First-principles data

| Formula | Case | Functional | Remark | Result |
|---|---|---|---|---|
| amorphous HfO₂ surface with an OH density of 6.7 nm⁻² | tetrakis(dimethylamido)hafnium adsorbed on a full inhibitor layer of 1,2,4-triazole (bound by triazole + OH* → C2H2N3* + H2O; 4.2 per nm²), less one molecule per cell,, 1.19 nm² cell, gas at 10 Pa | transition-state theory on ωB97M-V//r²SCAN+rVV10 | not checked against measurements; one patch of a glass that a learned potential made; with estimated vibrations | log10(equilibrium coverage) of the molecularly adsorbed species at 250 °C, as a fraction of sites and with reactions neglected -8.4 |
| bare TiN(100) surface | reaction GaMe3 → GaMe2* + Me* (GaMe3 = trimethylgallium) at a full inhibitor layer of aniline (bound by aniline → C6H6N* + ½ H2; 4.5 per nm²), less one molecule per cell,, 1.78 nm² cell, gas at 10 Pa | transition-state theory on r²SCAN+rVV10 | not checked against measurements; from a constrained structure, not a true saddle; the product can fall back, so it assumes a further step that takes 1 s; with estimated vibrations | log10 of the net rate per site in s⁻¹ at 150 °C, ignoring competing reactions -8.6; log10 of the net rate per site in s⁻¹ at 250 °C, ignoring competing reactions -9.9; log10 of the net rate per site in s⁻¹ at 350 °C, ignoring competing reactions -10.7 |
| a-MoO₃ with 4.1 OH/nm² (Mo native oxide model) | reaction O-H* + Ru(cymene)(chd) → O-Ru(cymene)(chd·H)* (Ru(cymene)(chd) = (1,3-cyclohexadiene)(p-cymene)ruthenium), 1.46 nm² cell | optB88-vdW//r²SCAN+rVV10 | r2SCAN+rVV10 missed its lab check on barriers; a lower path may exist; from a constrained structure, not a true saddle; one patch of a glass that a learned potential made | energy barrier with respect to the adsorbed state 1.23 eV; energy of the transition state with respect to the separated reactants -0.90 eV |
| bare Mo(110) | reaction MoCl5 → MoCl4* + Cl* at a full inhibitor layer of octylphosphonic acid (bound by OctPO3H2 → PC8H18O3* + ½ H2; 5.9 per nm²), 1.54 nm² cell | optB88-vdW//r²SCAN+rVV10 | not checked against measurements; from a constrained structure, not a true saddle; the adsorbed precursor is ionized, so this holds only at about one per cell | energy barrier with respect to the adsorbed state 8.65 eV |
| clean Rh(111) | reaction HfCl4 → HfCl4* (between the inhibitors) at a full inhibitor layer of (dimethylamino)trimethylsilane (bound by SiMe3(NMe2) → SiC5H14N* + ½ H2; 2.0 per nm²), 0.99 nm² cell, gas at 10 Pa | transition-state theory on optB88-vdW//r²SCAN+rVV10 | not checked against measurements; from a constrained structure, not a true saddle; its electronic state is in doubt; r2SCAN+rVV10's magnetism here may be an artefact; the inhibitors move aside, over an unknown barrier; the top may be a constrained point on the way into the layer; with estimated vibrations | log10 of the net rate per site in s⁻¹ at 150 °C, ignoring competing reactions -0.3; log10 of the net rate per site in s⁻¹ at 250 °C, ignoring competing reactions -0.5; log10 of the net rate per site in s⁻¹ at 350 °C, ignoring competing reactions -2.1 |
| amorphous SiO₂ surface with an OH density of 4.1 nm⁻² | reaction [C7H5O2]* + Ru(EtCp)2 → EtCp* + [C7H5O2]Ru(EtCp) (Ru(EtCp)2 = bis(ethylcyclopentadienyl)ruthenium) at a full inhibitor layer of benzoic acid (bound by PhCOOH + OH* → C7H5O2* + H2O; 3.4 per nm²), 1.45 nm² cell | rev-vdW-DF2//r²SCAN+rVV10 | not checked against measurements; from a constrained structure, not a true saddle; one patch of a glass that a learned potential made; the slab has a lower form | energy of the transition state with respect to the separated reactants 4.72 eV; energy barrier with respect to the adsorbed state 5.41 eV |
| clean W(110) | reaction HfI4 → HfI3* + I* at a full inhibitor layer of butanethiol (bound by BuSH → C4H9S* + ½ H2; 6.1 per nm²), 1.48 nm² cell, gas at 10 Pa | transition-state theory on rev-vdW-DF2//r²SCAN+rVV10 | not checked against measurements; from a constrained structure, not a true saddle; the inhibitors move aside, over an unknown barrier; with estimated vibrations | log10(k/s⁻¹) from the adsorbed state at 250 °C -30.7 |
| Si-OH/Ge-H-terminated Si₀.₅Ge₀.₅(100), every dimer having OH on its Si and H on its Ge, on alternate sides of the row | reaction Ge-H* + MoO2Cl2 → Ge-(MoO2Cl2·H)*, 1.22 nm² cell | r²SCAN+rVV10 | this method missed its lab check on barriers; a lower, reacted state exists; one random arrangement of the alloy | energy barrier with respect to the adsorbed state 0.76 eV |
| clean Ru(10-10) | reaction MoF6 → MoF5* + F*, 0.92 nm² cell | rev-vdW-DF2//r²SCAN+rVV10 | r2SCAN+rVV10 missed its lab check on barriers; its electronic state is in doubt; r2SCAN+rVV10's magnetism here may be an artefact | energy barrier with respect to the adsorbed state 0.16 eV; energy of the transition state with respect to the separated reactants -2.58 eV |
| Cu₂O(100) with a bridging OH density of 5.6 nm⁻², as a model of the native oxide on Cu | reaction O-[C6H11]* + Ru(EtCp)2 → O-Ru(EtCp)* + [C6H11]EtCp (Ru(EtCp)2 = bis(ethylcyclopentadienyl)ruthenium) at a full inhibitor layer of 3-hexyne (bound by hexyne + H* → C6H11*; 2.8 per nm²), 1.43 nm² cell | optB88-vdW//r²SCAN+rVV10 | not checked against measurements; from a constrained structure, not a true saddle | energy of the transition state with respect to the separated reactants 4.12 eV; energy barrier with respect to the adsorbed state 5.06 eV |
| GaN(0001), with OH on three in four of the top Ga atoms and H2O on the rest | reaction O-H* + Hf(NMe2)4 → O-Hf(NMe2)3* + HNMe2 (with further changes of bonds; Hf(NMe2)4 = tetrakis(dimethylamido)hafnium), 1.05 nm² cell | rev-vdW-DF2//r²SCAN+rVV10 | r2SCAN+rVV10 missed its lab check on barriers; a lower path may exist; a lower, reacted state exists; the polar slab has an unscreened field; the slab has a lower form | energy barrier with respect to the adsorbed state 0.29 eV |
| OH-terminated a-WO₃ (4.1 OH/nm²) as a model for tungsten native oxide | MoCl5 adsorbed on a full inhibitor layer of trimethoxy(propyl)silane (bound by Si(nPr)(OMe)3 + H* → SiC5H13O2* + CH4O; 2.0 per nm²), less one molecule per cell,, 1.46 nm² cell | transition-state theory on r²SCAN+rVV10 | not checked against measurements; one patch of a glass that a learned potential made; with estimated vibrations | activation energy for molecular desorption from the Arrhenius equation at 400 °C 0.85 eV; log10 of the desorption prefactor of the molecularly adsorbed species in s⁻¹ at 400 °C 17.3; log10 of the first-order rate constant for molecular desorption in s⁻¹ at 250 °C 9.1; log10 of the first-order rate constant for molecular desorption in s⁻¹ at 400 °C 10.9; log10 of the first-order rate constant for molecular desorption in s⁻¹ at 550 °C 12.1 |
| clean Cu(111) | reaction Ru(tmm)(CO)3 → Ru(CO)3* + tmm* (Ru(tmm)(CO)3 = tricarbonyl(trimethylenemethane)ruthenium) at a full inhibitor layer of benzenethiol (bound by PhSH → C6H5S* + ½ H2; 5.4 per nm²), less one molecule per cell,, 1.48 nm² cell, gas at 10 Pa | transition-state theory on optB88-vdW//r²SCAN+rVV10 | not checked against measurements; a lower path may exist; from a constrained structure, not a true saddle; includes a rearrangement of the surface; the inhibitors move aside, over an unknown barrier; the top may be a constrained point on the way into the layer; with estimated vibrations | log10(k/s⁻¹) from the adsorbed state at 250 °C -30.0; log10 of the reaction probability per impingement at T = 250 °C -43.3 |
| W-terminated WC(0001), bare | reaction Hf(NEtMe)4 → C12H31HfN4* + H* (by C-H scission; Hf(NEtMe)4 = tetrakis(ethylmethylamido)hafnium), 0.88 nm² cell, gas at 10 Pa | transition-state theory on optB88-vdW//r²SCAN+rVV10 | r2SCAN+rVV10 missed its lab check on sticking probabilities; a lower, reacted state exists; crowded by its periodic images | log10 of the net rate per site in s⁻¹ at 150 °C, ignoring competing reactions 4.1; log10 of the net rate per site in s⁻¹ at 250 °C, ignoring competing reactions 4.1; log10 of the net rate per site in s⁻¹ at 350 °C, ignoring competing reactions 4.0; log10 of the net rate per site in s⁻¹ at 450 °C, ignoring competing reactions 4.0 |
| H/Ge(100)-(2×1) at one H per dimer atom | reaction MoO2Cl2 → MoO2Cl2* (in which the surface's Ge-Ge bond parts), 1.28 nm² cell, gas at 10 Pa | transition-state theory on optB88-vdW//r²SCAN+rVV10 | r2SCAN+rVV10 missed its lab check on sticking probabilities; its electronic state is in doubt; with estimated vibrations | log10(k/s⁻¹) from the adsorbed state at 250 °C 0.2 |
| bare TaN(100), cubic phase, distorted | MoOF4 adsorbed, 1.54 nm² cell | transition-state theory on optB88-vdW//r²SCAN+rVV10 | not checked against measurements; a structure isn't fully relaxed; its electronic state is in doubt; the ideal slab's distortion is peculiar to this cell | activation energy for molecular desorption from the Arrhenius equation at 250 °C 5.71 eV; log10 of the first-order rate constant for molecular desorption in s⁻¹ at 150 °C -49.0; log10 of the first-order rate constant for molecular desorption in s⁻¹ at 250 °C -36.0; log10 of the first-order rate constant for molecular desorption in s⁻¹ at 350 °C -27.2; log10 of the first-order rate constant for molecular desorption in s⁻¹ at 450 °C -20.9 |
| clean Ir(111) | reaction Ru(EtCp)2 → C14H17Ru* + H* (by C-H scission; Ru(EtCp)2 = bis(ethylcyclopentadienyl)ruthenium) at a full inhibitor layer of (dimethylamino)trimethylsilane (bound by SiMe3(NMe2) → SiC5H14N* + ½ H2; 1.9 per nm²), 1.59 nm² cell, gas at 10 Pa | transition-state theory on r²SCAN+rVV10 | not checked against measurements; assumes that the H is carried off; with estimated vibrations | log10 of the net rate per site in s⁻¹ at 150 °C, ignoring competing reactions -7.4; log10 of the net rate per site in s⁻¹ at 250 °C, ignoring competing reactions -6.5; log10 of the net rate per site in s⁻¹ at 350 °C, ignoring competing reactions -5.8 |
| clean Co(0001) | reaction MoO2Cl2 → MoOCl2* + O* at a full inhibitor layer of butylphosphonic acid (bound by BuPO3H2 → PC4H10O3* + ½ H2; 5.4 per nm²), 1.47 nm² cell | rev-vdW-DF2//r²SCAN+rVV10 | not checked against measurements; a higher saddle may lie on the way; an unconfirmed saddle; the inhibitors move aside, over an unknown barrier; the top may be a constrained point on the way into the layer | energy of the transition state with respect to the separated reactants 4.01 eV; energy barrier with respect to the adsorbed state 4.38 eV; ΔE_TS, inhibited minus uninhibited surface, each at its best site 5.48 eV |
| wz-CoO(0001) with 5.7 bridging OH nm⁻², as a model of the native oxide on cobalt | tetrakis(dimethylamido)hafnium adsorbed on a full inhibitor layer of (dimethylamino)trimethylsilane (bound by SiMe3(NMe2) + H* → SiC3H9* + C2H7N; 2.8 per nm²), 1.40 nm² cell | optB88-vdW//r²SCAN+rVV10 | not checked against measurements; this method nearly closes the oxide's gap | E_ads of the molecule (negative = bound) -0.79 eV |
| SiC (4H polytype, (0001) surface, one H bound to each top Si) | reaction Si-H* + Ru(tmm)(CO)3 → Si-Ru(CO)3(tmm·H)* (Ru(tmm)(CO)3 = tricarbonyl(trimethylenemethane)ruthenium), 0.98 nm² cell, gas at 10 Pa | transition-state theory on ωB97M-V//r²SCAN+rVV10 | r2SCAN+rVV10 missed its lab check on sticking probabilities; on the hexagonally stacked one of this polytype's two terraces; with estimated vibrations | log10(k/s⁻¹) from the adsorbed state at 250 °C -7.1 |
| Ge(100)-(2×1), with one H on each dimer atom versus methylated amorphous SiO2 (a model of SiOCH), with 2.8 Si-CH3 and 1.4 OH per nm² | initial uptake of bis(ethylcyclopentadienyl)ruthenium with no inhibitor, precursor at 10 Pa | transition-state theory on r²SCAN+rVV10 (no better than guessing on published processes) | this method missed its lab check on sticking probabilities; first steps on ideal surfaces, not a film's selectivity; one patch of a glass that a learned potential made; the limits are for a further step that takes 1 s or no time; the slab may have a lower form; this approach missed its lab check on selectivity; uptake on SiOCH may be too high | decadic logarithm of the rate of uptake on H-terminated Ge normalised to that on SiOCH (lower bound, 150 °C) -2.2; upper limit on the base-10 logarithm of the ratio of precursor uptake rates on hydrogen-passivated germanium versus SiOCH at 150 °C 1.7 |
| amorphous Ta₂O₅ at an OH density of 4.7 per nm² on which Ru(cymene)(chd) has bound as O-Ru(cymene)(chd·H)* by taking H from a surface O-H* | H2 adsorbed, 1.27 nm² cell | transition-state theory on optB88-vdW//r²SCAN+rVV10 | not checked against measurements; one patch of a glass that a learned potential made; the slab has a lower form | activation energy for molecular desorption from the Arrhenius equation at 250 °C 0.06 eV; log10 of the first-order rate constant for molecular desorption in s⁻¹ at 150 °C 12.7; log10 of the first-order rate constant for molecular desorption in s⁻¹ at 250 °C 12.8; log10 of the first-order rate constant for molecular desorption in s⁻¹ at 350 °C 12.9; log10 of the first-order rate constant for molecular desorption in s⁻¹ at 450 °C 12.9 |
| amorphous Al₂O₃ with a surface F density of 7.2 nm⁻² | reaction Ru(PhEt)(Et-chd) → Ru(PhEt)* + Et-chd (Ru(PhEt)(Et-chd) = (1-ethyl-1,4-cyclohexadiene)(ethylbenzene)ruthenium), 1.11 nm² cell, gas at 10 Pa | transition-state theory on r²SCAN+rVV10 | this method missed its lab check on sticking probabilities; a higher saddle may lie on the way; a lower path may exist; crowded by its periodic images; one patch of a glass that a learned potential made; the saddle may be that of another motion; the slab has a lower form | log10 of the net rate per site in s⁻¹ at 150 °C, ignoring competing reactions -12.3; log10 of the net rate per site in s⁻¹ at 250 °C, ignoring competing reactions -8.9; log10 of the net rate per site in s⁻¹ at 350 °C, ignoring competing reactions -7.3; log10 of the net rate per site in s⁻¹ at 450 °C, ignoring competing reactions -6.2 |
| a-Si₃N₄ surface bearing 4.3 NH₂ groups and 4.3 NH groups per nm² | reaction N-H* + Ir(MeCp)(chd) → N-Ir(MeCp)(chd·H)* (Ir(MeCp)(chd) = (1,3-cyclohexadiene)(methylcyclopentadienyl)iridium), 1.16 nm² cell | HSE06-D3(BJ)//r²SCAN+rVV10 | not checked against measurements; its edge-sharing tetrahedra may be unusually reactive; one patch of a glass that a learned potential made; the slab has a lower form | reaction energy from the separated reactants to the adsorbed products, with the surface annealed 0.01 eV |
| wurtzite-phase ZnO(0001) hydroxylated to a coverage of 5.6 bridge-bonded OH per nm² | reaction C6H6N* + H* → aniline at a full inhibitor layer of aniline (bound by aniline + OH* → C6H6N* + H2O; 4.9 per nm²), 1.44 nm² cell | transition-state theory on r²SCAN+rVV10 | this method missed its lab check on layers' densities and losses; the polar slab has an unscreened field | log10 of the back-reaction rate constant in s⁻¹ at 250 °C 5.9; E_a for desorption of the gaseous product (Arrhenius, 250 °C) 0.80 eV; log₁₀ of the Arrhenius prefactor for desorption of the gaseous reaction product, in s⁻¹, at 250 °C 17.8; log10 k in s⁻¹ for the product desorption step at 250 °C 10.1 |